Computed values

Crystal & Symmetry & Case & Theory & Remark & Result \\
\hline
Sc1 V2 & I4/mmm, tetragonal & (110) facet, d_slab = 6.7 Å & PBEsol & - & surface energy γ 2.13 J/m2 \\
ordered AlP₀.₅As₀.₅ & - & (110)-oriented film, approx. thickness 8 Å, Sb instead of the outermost As & SCAN+rVV10 & - & electron affinity (EA) 4.33 eV \\
Fe4TiSi3 & P4/mmm & As substituting for Si (site 1 of 3), 1 in 12 & HSE06 & - & calculated largest eigenvalue gap in the neighborhood of the Fermi level 0.929 eV; calculated electronic gap between occupied and empty levels 0.000 eV \\
Ag3 Ba2 Cu1 O4 & C2/m, monoclinic & - & HSE06 & doubtful: it includes the strain energy of another functional's geometry & alloy formation enthalpy from the I41/amd parent compounds BaCu₂O₂ and BaAg₂O₂ -2.506 meV atom⁻¹ \\
Sc2Pd2Ge3 & P21/m & - & r²SCAN+SOC & - & average DOS within approximately ±0.4 eV of the Fermi level 0.438 states/eV per atom \\
L12 Fe3Ga & Pm-3m & Be substituting for Fe, 16.7% Be & LDA & - & average DOS within approximately ±0.4 eV of the Fermi level 0.807 states/eV per atom; spin polarization near E_F -45.61 %; net spin magnetisation per cell 9.771 Bohr magnetons; maximum local spin moment 1.984 Bohr magnetons \\
Mg1 Pt1 Sn1 & F4̄3m, cubic & neutral point defect v_Pt, 24-atom host supercell, chemical potentials taken from the elemental phases & r2SCAN & - & formation energy 2.40 eV \\
Al2 Pt1 Sr1 & R3̄m, rhombohedral & - & MACE-MPA-0 (machine-learned potential) & without LO-TO splitting & maximum zone-center phonon frequency (no LO-TO splitting) 334 cm^-1 \\
ordered In₀.₄Ga₀.₆As₀.₄Sb₀.₆ & Imm2, orthorhombic & (100) facet, d_slab = 8.6 Å & r²SCAN+D4+SOC & doubtful: it includes the strain energy of another functional's geometry & surface energy γ 0.62 J/m2 \\
ordered Sn₀.₈Ge₀.₂Te & R3̄m, rhombohedral & (112̄0) facet, d_slab = 6.6 Å & r2SCAN & doubtful: the cells may differ in a second way, such as a distortion that only some of them made, so their differences needn't come from the stated change & VBM depth below vacuum 4.52 eV \\
B1 Ir2 Zn2 & P4/mbm, tetragonal & - & r²SCAN+SOC & - & average DOS within approximately ±0.4 eV of the Fermi level 0.324 states/eV per atom \\
Pt1 Se6 Sn1 Ti1 & P312, trigonal & nanosheet, 1L & vdW-DF3-opt2 & - & calculated energy gap 0.24 eV \\
Hf2AsP & P63/mmc & - & PBEsol & - & E_f -1.27 eV per atom \\
TiPt3 & - & (100) film, about 8 Å thick & r2SCAN & - & average DOS within approximately ±0.2 eV of the Fermi level 0.790 states/eV per atom \\
Mg2 S2 Se1 Zn1 & Cmc2₁, orthorhombic & point defect Bi_Zn, substitution level 1/8 & r2SCAN & - & calculated largest eigenvalue gap in the neighborhood of the Fermi level 1.540 eV; calculated electronic gap between occupied and empty levels 0.831 eV \\
Bi1 K1 Se2 & R3m, rhombohedral & (112̄0) facet, d_slab = 8.4 Å & HSE06 & - & electron affinity (EA) 2.45 eV \\
LuScNi2Ga4 & Amm2 & - & PET-OMat-S (machine-learned potential) & - & E_f -0.63 eV per atom \\
C3 V4 & Cmmm, orthorhombic & neutral point defect Va_V (4-fold site), 28-site supercell & HISS & - & average DOS within approximately ±0.4 eV of the Fermi level 0.400 states/eV per atom \\
La2Ir5Ni5 & Pmmm & Pt substituting for Ir (next to 4 Ir and 4 Ni), 1 in 10 & r2SCAN & - & substitution energy -0.42 eV \\
In1 Sc1 & P4/mmm, tetragonal & point defect Zr_Sc, substitution level 1/16 & PET-OMAD-S (machine-learned potential) & - & substitution energy 0.31 eV \\
ordered Hf₀.₅Ti₀.₅Se₁.₅Te₀.₅ & P2₁/m, monoclinic & point defect Ta_Ti, substitution level 1/4 & optB88-vdW & - & average DOS within approximately ±0.4 eV of the Fermi level 0.453 states/eV per atom \\
double perovskite MgLa₂GeO₆ & - & point defect Cd_Mg, substitution level 1/4 & LDA & - & calculated largest eigenvalue gap in the neighborhood of the Fermi level 4.008 eV; calculated electronic gap between occupied and empty levels 4.008 eV \\
β-MoGe2 & I4/mmm & Sn substituting for Ge, 1 in 18 & HSE12 & - & average DOS within approximately ±0.4 eV of the Fermi level 0.077 states/eV per atom \\
MgTi4InN2 & P-6m2 & P substituting for N, 1 in 8 & MS1 & - & average DOS within approximately ±0.4 eV of the Fermi level 0.527 states/eV per atom \\